Computed values

Crystal; Symmetry; Case; Theory; Remark; Result
ZnAlPS; R3m; (11-20) surface, 5.7 Å film; DFT-LDA; -; ionization potential 5.8 eV
intermetallic Hf₂Nb₂Zn(110); I4/mmm; 9.4 Å film; r²SCAN; -; work function φ 4.5 eV
lanthanum lutetium scandium oxide (La₄LuScO₉); Cm; F replacing O (site 7 of 9), 1 in 18; GGA-PBEsol; -; "total spin magnetic moment of the cell 1 Bohr magnetons; largest atomic spin magnetic moment 0.144 Bohr magnetons"
Ti6IrBi; Pm-3; -; PBEsol+DMFT; -; "largest long-lived d-shell local moment in the paramagnetic state 0.184 Bohr magnetons; largest instantaneous d-electron local moment 1.663 Bohr magnetons"
scandium hafnium tin carbide (Sc₃HfSn₂C₂); P3m1; (112̄0) face, 6.7 Å film; HSE; -; calculated band gap 0.0 eV
intermetallic TiMo₂Al; F4̄3m; Ga replacing Al, 1 in 16; rev-vdW-DF2; doubtful: it includes the strain energy of another functional's geometry; energy of substitution 0.1 eV
CsLiTeBr₆; P312; -; r2SCAN-L; -; enthalpy of formation -1.2 eV per atom
intermetallic Y₃Rh₄In₇; P1̄; neutral Rh-on-In antisite defect (site 2 of 4), 28-atom cell, from the pure elements; SevenNet-l3i5 (machine-learned potential); -; E_form 0.0 eV
intermetallic Co₂Pd₂Ni; I4mm; -; MACE-MPA-0 (machine-learned potential); -; enthalpy of formation 0.0 eV per atom
Ta2W2S7Te; P1; neutral S vacancy (site 2 of 7), 24-atom cell, from the pure elements; r²SCAN; doubtful: it includes the strain energy of another functional's geometry; E_form 3.4 eV
Ge₁₀Si₅C; P1; neutral Ge-site vacancy (site 10 of 10), 32-atom cell, from the pure elements; r²SCAN; -; E_form 2.6 eV
titanium vanadium carbide (TiVC₂); P6₃/mmc; (112̄0) face, 6.0 Å film; GGA-PBEsol; -; mean density of states in a window of roughly ±0.2 eV centred on E_F 0.679 states/eV per atom
MoPt6Ni5; Immm; -; GGA-PBEsol; -; "mean density of states in a window of roughly ±0.4 eV centred on E_F 1.271 states/eV per atom; spin polarisation near the Fermi level -20.63 %; isotropic shear modulus μ (Hill approximation) 110.2 GPa; isotropic Young's modulus in the Voigt–Reuss–Hill (VRH) scheme 289.7 GPa; largest atomic spin magnetic moment 0.447 Bohr magnetons; Poisson's ratio (Hill) 0.315"
HfSeTe; Pm; sheet, 2 layers; r2SCAN+rVV10+SOC; -; mean density of states in a window of roughly ±0.2 eV centred on E_F 0.100 states/eV per atom
strontium bismuth tin oxide (SrBi₂SnO₆); R3; neutral Bi-site vacancy (site 1 of 2), 30-atom cell; GGA-PBEsol; -; largest atomic spin magnetic moment 0.112 Bohr magnetons
intermetallic Mg₂YCu₉; C2/m; -; r2SCAN+SOC; -; mean density of states in a window of roughly ±0.4 eV centred on E_F 0.407 states/eV per atom
intermetallic Ni₃Fe(110); P4/mmm; 7.0 Å film; r²SCAN; -; E_surf 2.5 J m-2
Mg2YPd4Al; R-3m; (11-20) surface, 11.3 Å film; GGA-PBEsol; -; mean density of states in a window of roughly ±0.2 eV centred on E_F 0.477 states/eV per atom
intermetallic TaFe₂Al; P4/mmm; Zn replacing Al, 1 in 8; r²SCAN; -; energy of substitution 1.5 eV
intermetallic Ti₂Ru₃Ga(101̄0); P3̄m1; 3.7 Å film; GGA-PBEsol; -; calculated band gap 0.0 eV
yttrium zirconium selenide (YZrSe₃); P2₁/m; (010) face, 5.7 Å film; HSE; doubtful: it includes the strain energy of another functional's geometry; E_surf 0.7 J m-2
Ba3Fe3Si2TaO14; P321; neutral O vacancy (site 1 of 3), 46-atom cell; DD-r2SCANH; not the ground state; "calculated largest spacing between adjacent energy levels near the Fermi level 2.874 eV; calculated HOMO-LUMO energy gap ΔE_HL 2.874 eV; total spin magnetic moment of the cell 30 Bohr magnetons; largest atomic spin magnetic moment 4.064 Bohr magnetons"
In2GaAs2Sb; I-4m2; (100) surface, 8.6 Å film; HSEsol; -; ionization potential 5.0 eV
intermetallic Mg₃La₃AuIn₂(101̄0); P6̄2m; 19.9 Å film; HSE03; -; calculated band gap 0.0 eV